DFT results

Q: What does r2SCAN give for La at the Σ3 (112)[1-10] symmetric tilt grain boundary in bcc Mo (substituting for Mo 1.4 Å from the boundary plane, one solute atom per 0.73 nm²) (remark: this method missed its lab check)?
A: The segregation energy from a substitutional site in bulk Mo (negative if bound) is -0.53 eV.